* Ni2Pt5Zn (space group No. 55): DFT-r2SCAN average Bader charge of Ni 0.48 e, average Bader charge of Pt -0.33 e, average Bader charge of Zn 0.70 e
* C49 TiSi2 (space group No. 63): DFT-r2SCAN average Bader charge of Ti 1.25 e, average Bader charge of Si -0.63 e
* SrZnOS (space group No. 29): DFT-r2SCAN average Bader charge of Sr 1.54 e, average Bader charge of Zn 1.19 e, average Bader charge of O -1.32 e, average Bader charge of S -1.41 e
* CaYbC2Br (space group No. 2): DFT-r2SCAN average Bader charge of Ca 1.45 e, average Bader charge of Yb 1.54 e, average Bader charge of C -1.06 e, average Bader charge of Br -0.86 e
* CsKPH (space group No. 156): r²SCAN+rVV10 average Bader charge of Cs 0.70 e, average Bader charge of K 0.75 e, average Bader charge of P -0.86 e, average Bader charge of H -0.59 e
* Co4Ir (space group No. 87): DFT-r2SCAN average Bader charge of Co 0.21 e, average Bader charge of Ir -0.85 e
* ScHfBi (space group No. 139): DFT-r2SCAN average Bader charge of Sc 1.39 e, average Bader charge of Hf 0.41 e, average Bader charge of Bi -1.80 e
* Mg8PtAg2 (space group No. 12): DFT-r2SCAN average Bader charge of Mg 1.43 e, average Bader charge of Pt -4.66 e, average Bader charge of Ag -3.38 e
* La2Rh4SnSb3 (space group P-4m2): DFT-r2SCAN average Bader charge of La 1.59 e, average Bader charge of Rh -0.86 e, average Bader charge of Sn 0.32 e, average Bader charge of Sb -0.02 e
* Fe3IBr7 (space group No. 1): r²SCAN+U+rVV10 average Bader charge of Fe 1.35 e, average Bader charge of I -0.32 e, average Bader charge of Br -0.53 e
* MnNiPd3 (space group No. 63): DFT-r2SCAN average Bader charge of Mn 0.91 e, average Bader charge of Ni 0.16 e, average Bader charge of Pd -0.36 e
* Mg2Co5GeB2 (space group No. 127): DFT-r2SCAN average Bader charge of Mg 1.62 e, average Bader charge of Co -0.40 e, average Bader charge of Ge -0.17 e, average Bader charge of B -0.53 e